Ga₇AlN₈ (space group P3m1), ε_biax = -2% in the (0001) plane
functional: HSE06@PBE
calculated energy gap: 3.48 eV

CaNi₄O₈ (space group R3̄m)
functional: PW91
calculated energy gap: 0.00 eV